First-principles data

r²SCAN+U run on MgMn6O12 (Cc) finished: mass per unit volume = 4.61 g cm⁻³, decomposition energy ΔEd (compound minus competing phases) = 25 meV atom⁻¹
r²SCAN+rVV10 run on Ag2ZnPtS4 (P2/c) finished: mass per unit volume = 6.44 g cm⁻³, decomposition energy ΔEd (compound minus competing phases) = 133 meV atom⁻¹, energy of cohesion = 3.62 eV/atom
r²SCAN+rVV10 run on osmium diselenide (Pa-3) finished: mass per unit volume = 10.94 g cm⁻³, decomposition energy ΔEd (compound minus competing phases) = -119 meV atom⁻¹, energy of cohesion = 4.95 eV/atom, N(EF) = 0.02 per eV per atom; vs lab value: cohesive energy = 4.42 eV per atom (heats of formation)
r2SCAN run on Mn2CoGa (P4/mmm) finished: mass per unit volume = 7.62 g cm⁻³, decomposition energy ΔEd (compound minus competing phases) = 22 meV atom⁻¹, energy of cohesion = 3.76 eV/atom, N(EF) = 0.41 per eV per atom